Simulation summary

Ga$_{3}$AlP$_{4}$ (space group P$\bar{4}$3m), beryllium substitutional on gallium ($\mathrm{Be_{Ga}}$), chemically ordered alloy
functional: r²SCAN
Bader charge of the Be atom (defect charge -1): 1.61 e

tungstic oxide (WO$_{3}$) (space group P2$_{1}$/c), beryllium substitutional on tungsten ($\mathrm{Be_{W}}$)
functional: r²SCAN
remark: this charge state isn't settled
Bader charge of the Be atom (defect charge +2): 1.77 e
Bader charge of the Be atom (defect charge +1): 1.77 e
Bader charge of the Be atom (defect charge -4): 1.80 e